Simulation summary

* Sb2F13 [#2], (012) surface, top layer Sb, then F: r2SCAN+rVV10 (remark: The work function lies outside the usual range, so it may be wrong) out-of-plane displacement of outer antimony atoms (positive away from the slab centre) -0.33 Å
* monoclinic HfO2 [#14], Ti–N complex (Ti_Hf–N_i): r2SCAN meta-GGA (remark: Ti_Hf–N_i(-3) can rearrange into a lower defect; Ti_Hf–N_i can rearrange into a lower defect) trap level Et − Ev (3−/−) 2.77 eV
* V2SrO6 [#15], (100) surface, top layer half a plane of O, then O, V, half a plane of O and Sr, from the bulk band edges: HSE06 hybrid DFT ionization potential (IP) 9.55 eV
* Mg2Si2AsP3 [#5], Si on the Mg site (Si_Mg), in the growth that favours it most: r2SCAN with HSE06 band edges E_f(q = +2, EF = E_VBM) -0.79 eV, E_f(q = +1, EF = E_VBM) 0.43 eV, E_f(q = 0, EF = E_VBM) 1.99 eV, E_f(q = -1, EF = E_VBM) 4.37 eV